Formula & Case & Functional & Hf-H distance (new bond, first product) [Å] & Mayer bond order between the newly bonded Hf and H atoms in the first product & Hirshfeld charge q(Hf) in the first product [e] & Length of the new silicon–carbon bond in the second reaction product [Å] & BO_Mayer(Si–C) of the new bond in product 2 & Si Hirshfeld charge (product 2) [e] \\
\hline
gas-phase reaction Hf(N(CH3)2)3Cp + SiH(NH2)3 → HfH(N(CH3)2)3 + Si(NH2)3(cyclo[CHCHCHCHCH]) & second reactant: a molecular model of a hydride on nitride; surface modeled: silicon nitride & ωB97X-D3(BJ) & 1.90 & 0.98 & 0.61 & 1.91 & 0.92 & 0.45 \\